Simulation summary

According to LAK with a full core hole on r²SCAN geometries, an O atom (of a hydroxyl; neighbours Zn at 2.09 Å (which has 4 O), Ga at 2.11 Å (5 O), In at 2.15 Å (5 O); H at 0.993 Å; 0.99 Å from the defect) at interstitial H (charge +1; as a hydroxyl; nearest metals Zn at 2.5 Å, In at 2.6 Å, Zn at 2.6 Å, Ga at 2.7 Å and Zn at 2.9 Å) in amorphous InGaZnO4 of low density (5.53 g/cm³) (remark: such values missed their lab check; a learned potential made the glass; the structure isn't a minimum in HSE06; includes a lasting rearrangement of the glass) has a shift in the O K-edge absorption threshold with respect to the same atom without the defect of 1.78 eV and a shift in the center of gravity of the O K-edge absorption relative to the same atom without the defect of 1.13 eV.